{"formula": "ordered Hf₀.₅Zr₀.₅O₂", "sg": "Pc", "case": "Sc_Hf-Hᵢ pair, polar orthorhombic phase, Hf and Zr in alternate (001) planes, charge -1, spin 1/2, about C1 symmetry, nucleus: Hf with 7 O at 2.04 to 2.28 Å and 1 H at 2.42 Å, 3.36 Å from the atom with the most spin", "xc": "HSE06 hybrid DFT", "remark": "this charge is never the stable one", "Voronoi spin population of the atom [electrons]": 0.042, "d-projected spin magnetization within the atom's PAW sphere [electrons]": 0.040}
{"formula": "HfO₂", "sg": "Pca2₁", "case": "Ti_Hf, charge +2, spin 1, about C1 symmetry, nucleus: Hf with 7 O at 2.02 to 2.28 Å, 2.28 Å from the atom with the most spin", "xc": "r²SCAN on HSE06 geometries", "remark": "a lower, rearranged state exists; the electron may be partly the host's own", "Voronoi spin population of the atom [electrons]": -0.011}
{"formula": "tetragonal rutile SnO₂", "case": "Ta_Sn-Zn_Sn pair, charge +1, spin 1, about C1 symmetry, nucleus: Sn with 6 O at 2.03 to 2.07 Å, 4.7 Å from the atom with the most spin", "xc": "r²SCAN on HSE06 geometries", "Voronoi spin population of the atom [electrons]": -0.001}
{"formula": "4H-SiC", "case": "C_Si-Mg_Si pair, 4H polytype, charge +1, spin 3/2, on the hexagonal site of Si and the quasi-cubic site of Si, about Cs symmetry, nucleus: C with 3 Si at 1.85 to 1.86 Å and 1 Mg at 2.13 Å, 3.15 Å from the atom with the most spin, mean of 2 alike", "xc": "r²SCAN on HSE06 geometries", "Voronoi spin population of the atom [electrons]": 0.403}
{"formula": "diamond-cubic Ge", "sg": "Fd-3m", "case": "N on Ge's site next to Si on Ge's site, at the measured lattice, charge 0, spin 1/2, about Cs symmetry, nucleus: Ge with 4 Ge at 2.45 Å, 4.0 Å from the atom with the most spin", "xc": "PBEsol on HSE06 geometries", "Voronoi spin population of the atom [electrons]": 0.033}
{"formula": "diamond cubic Si", "case": "Pt_Si-Liᵢ pair, charge 0, spin 1/2, about C1 symmetry, nucleus: Si with 4 Si at 2.34 to 2.36 Å, 3.81 Å from the atom with the most spin", "xc": "r²SCAN on HSE06 geometries", "remark": "the ground state is unsure", "Voronoi spin population of the atom [electrons]": 0.033}
{"formula": "m-ZrO₂", "case": "Al_Zr-V_O pair, charge 0, spin 1/2, on the O site with 3 Zr at a mean 2.09 Å, about C1 symmetry, nucleus: Zr with 6 O at 2.04 to 2.26 Å, with the most spin", "xc": "PBEsol on HSE06 geometries", "Voronoi spin population of the atom [electrons]": 0.321}
{"formula": "Si₂N₂O", "sg": "Cmc2₁", "case": "N_O-N_O pair, charge -1, spin 1/2, about Cs symmetry, nucleus: Si with 1 O at 1.62 Å and 3 N at 1.72 Å, 4.17 Å from the atom with the most spin, mean of 2 alike", "xc": "DD-PBE0 on HSE06 geometries", "remark": "this charge is never the stable one", "Voronoi spin population of the atom [electrons]": 0.003}
{"formula": "2H-AlN", "case": "O_N-Zr_Al pair, charge 0, spin 1, about Cs symmetry, nucleus: Zr with 4 N at 2.10 to 2.69 Å and 1 O at 2.21 Å, part of the defect and with the most spin", "xc": "HSE06 hybrid DFT", "remark": "the ground state is unsure", "Voronoi spin population of the atom [electrons]": 1.057, "s-orbital spin population in the atom's PAW sphere [electrons]": 0.069, "l = 1 component of the spin population in the atom's PAW sphere [electrons]": -0.001, "d-projected spin magnetization within the atom's PAW sphere [electrons]": 0.697, "f-projected spin magnetization within the atom's PAW sphere [electrons]": 0.002}
{"formula": "diamond (C)", "case": "Sn_C-V_C pair, charge 0, spin 1, about D3d symmetry, nucleus: Sn with 6 C at 2.09 Å, part of the defect, 2.09 Å from the atom with the most spin", "xc": "PBEsol on HSE06 geometries", "Voronoi spin population of the atom [electrons]": 0.040}
{"formula": "beta-Si3N4", "sg": "P63/m", "case": "Hf on Si's site next to P on Si's site, charge 0, spin 1/2, about C1 symmetry, nucleus: Si with 4 N at 1.66 to 1.74 Å, 3.05 Å from the atom with the most spin", "xc": "r²SCAN on HSE06 geometries", "remark": "this charge is never the stable one", "Voronoi spin population of the atom [electrons]": 0.011}
{"formula": "alpha-Al₂O₃", "sg": "R3̄c", "case": "Y_Al-V_O pair, charge +1, spin 1/2, about C1 symmetry, nucleus: Y with 9 O at 2.07 to 3.04 Å, part of the defect, 3.06 Å from the atom with the most spin", "xc": "DD-PBE0 on HSE06 geometries", "Voronoi spin population of the atom [electrons]": 0.237}
{"formula": "zinc-blende GaAs", "case": "As_Ga-Ga_As pair, charge -1, spin 1/2, about C3v symmetry, nucleus: Ga with 4 As at 2.45 to 2.46 Å, 6.11 Å from the atom with the most spin, mean of 6 alike", "xc": "DD-PBE0 on HSE06 geometries", "remark": "this charge is never the stable one", "Voronoi spin population of the atom [electrons]": 0.010}
{"formula": "zinc-blende GaP", "sg": "F-43m", "case": "Cr on Ga's site, charge -2, spin 5/2, about Td symmetry, nucleus: P with 3 Ga at 2.31 Å and 1 Cr at 2.40 Å, 2.4 Å from the atom with the most spin, mean of 4 alike", "xc": "r²SCAN on HSE06 geometries", "Voronoi spin population of the atom [electrons]": 0.044}
{"formula": "hexagonal La₂O₃", "case": "Si_La, charge 0, spin 1/2, about Cs symmetry, nucleus: Si with 4 O at 1.65 to 1.68 Å, part of the defect, 3.95 Å from the atom with the most spin", "xc": "DD-PBE0 on HSE06 geometries", "remark": "this charge is never the stable one; probably depends on the cell's size", "Voronoi spin population of the atom [electrons]": 0.004}
{"formula": "zircon-type ZrSiO₄", "case": "V_Si, charge 0, spin 1, about C1 symmetry, nucleus: Si with 4 O at 1.62 to 1.64 Å, 3.07 Å from the atom with the most spin", "xc": "DD-PBE0 on HSE06 geometries", "remark": "a lower, rearranged state exists; the state is in doubt", "Voronoi spin population of the atom [electrons]": 0.000}
{"formula": "HfSiO₄", "sg": "I4₁/amd", "case": "N_O-N_O pair, charge -1, spin 1/2, about C1 symmetry, nucleus: Si with 3 O at 1.62 to 1.63 Å and 1 N at 1.70 Å, 1.7 Å from the atom with the most spin", "xc": "DD-PBE0 on HSE06 geometries", "remark": "this charge is never the stable one", "Voronoi spin population of the atom [electrons]": 0.013}